First-principles data

With r2SCAN on HSE06 geometries, we obtain for F on O's site next to Hf on Zr's site in monoclinic ZrO2 (P21/c) (charge 0, spin 1/2, on the O site with 3 Zr at a mean 2.09 Å, about C1 symmetry, nucleus: Zr with 7 O at 2.04 to 2.28 Å, 3.37 Å from the atom with the most spin) (remark: hardly checked against measurements for such a metal; the orbital term is left out, and may be large; the isotropic part lacks core polarization; in a test radical the isotropic part was over 25% off the all-electron value) a ⁹¹Zr anisotropic hyperfine coupling constant b (A∥ = a + 2b) of -1.33 MHz.